Calculated properties

Task: estimate the r2SCAN meta-GGA result for lithium lanthanum copper germanide (LiLaCuGe2) (I-4m2).
Answer: volumetric mass density 6.31 g/cm³, signed distance to the hull of all other phases (positive above) -6 meV/atom, cohesive energy 4.08 eV/atom and total density of states (TDOS) at EF 0.28 per eV per atom

Task: estimate the r2SCAN meta-GGA result for rubidium zinc scandium selenide (RbZnScSe3) (Cmcm).
Answer: volumetric mass density 4.47 g/cm³, signed distance to the hull of all other phases (positive above) -20 meV/atom and cohesive energy 3.84 eV/atom

Task: estimate the r²SCAN+rVV10 result for α-As4S4.
Answer: volumetric mass density 3.55 g/cm³, signed distance to the hull of all other phases (positive above) 24 meV/atom and cohesive energy 3.21 eV/atom
When it is measured, the density is 3.56 g/cm³ (realgar, 298 K).

Q: What does r²SCAN+rVV10 give for Cu8 In7 Mg16 Se32 W1 (P1)?
A: The volumetric mass density is 4.58 g/cm³, the signed distance to the hull of all other phases (positive above) is 98 meV/atom, the cohesive energy is 3.64 eV/atom and the total density of states (TDOS) at EF is 0.03 per eV per atom.